DFT results

With HSE06 ΔSCF on r2SCAN+rVV10 geometries, we obtain for a surface O atom (bonded to H and Si, and to Mn of the adsorbate; donating an H bond to O; 0.3 Å below the adsorbate-free surface's top heavy atom) beside the adsorbed product of the step O-H* + Mn(MeCp)(CO)3 → O-Mn(CO)3* + MeCpH on α-cristobalite SiO2(101) slab with single (Q3) silanols at a coverage of 4.9 nm⁻² (adsorption density 0.61 nm⁻²) (remark: its lab check passed, but had no case like this; the product may have lower forms) an O 1s binding energy (referenced to the vacuum level of the adsorbate-free surface, calibrated to one measured line) of 538.74 eV and a XPS chemical shift of O 1s from the substrate component of 0.79 eV.

Calculations on a surface O atom (bonded to 2 Hf, and to Al of the adsorbate; 0.6 Å below the adsorbate-free surface's top heavy atom) beside the adsorbed product of the step O-H* + AlCl3 → O-AlCl2* + HCl on HfO2(001) (monoclinic, hydroxylated, bridging OH at 7.6 nm⁻²) (adsorption density 0.95 nm⁻²) with PBEsol ΔSCF on r2SCAN+rVV10 geometries (remark: its lab check passed, but had no case like this; the product may have lower forms) yield an O 1s binding energy (referenced to the vacuum level of the adsorbate-free surface, calibrated to one measured line) of 535.38 eV and a XPS chemical shift of O 1s from the substrate component of -0.02 eV.

With r2SCAN ΔSCF on r2SCAN+rVV10 geometries, we obtain for an O atom (in C9H17N2O3Zr; bonded to H and O; accepting an H bond from O, donating an H bond to O) of the adsorbed product of the step O-Zr(C5H5)(NMe2)2* + O3 → O-Zr(C5H5)(NMe2)(NMeCH2-OOOH)* (earlier: ZrCp(NMe2)3 binds at O-H and loses NMe2 as HNMe2) on ZrO2(-111) (monoclinic, hydroxylated, bridging OH at 4.5 nm⁻²) (adsorption density 0.75 nm⁻²) (remark: its lab check passed, but had no case like this; the product may have lower forms; less sure, as electrons probably drifted into a level that the hole pulls down) an O 1s binding energy (referenced to the vacuum level of the adsorbate-free surface, calibrated to one measured line) of 538.39 eV, a XPS chemical shift of O 1s from the substrate component of 3.73 eV and an O 1s final-state shift vs. the substrate line of 0.92 eV.